formula & case & method & remark & isotropic ⁶⁹Ga hyperfine coupling a [MHz] & axial ⁶⁹Ga hyperfine coupling b (A∥ = a + 2b) [MHz] \\
\hline
hexagonal gallium mononitride & Mn at the Ga position adjacent to interstitial H (Mn$_{Ga}$–H$_{i}$), charge +1, spin 2, about Cs symmetry, nucleus: Ga with 4 N at 1.91 to 1.99 Å and 1 Mn at 2.72 Å, 2.72 Å from the atom with the most spin, mean of 2 alike & PBEsol on HSE06 geometries & the isotropic part lacks core polarization & 12.5 & 1.24 \\